Q: What does binary-encounter-Bethe (BEB) theory on G0W0 levels//ωB97X-D3(BJ) give for gaseous Pb(OH)4 (name: tetrahydroxolead) (remark: this method missed its lab check; too low, as an outer core shell is left out)?
A: The peak total electron-impact ionization cross section is 11.6 Å².